Simulation summary

When layered LiFe(SO4)(OH) is calculated with r²SCAN+U, the mean Bader basin volume (Li) is 3.2 Å³, the mean Bader basin volume (Fe) is 10.0 Å³, the mean Bader basin volume (H) is 1.8 Å³, the mean Bader basin volume (S) is 3.4 Å³ and the mean Bader basin volume (O) is 14.7 Å³. We ran r²SCAN+rVV10 on RaN [C2/m] and found that its mean Bader basin volume (Ra) is 34.1 Å³ and its mean Bader basin volume (N) is 18.6 Å³.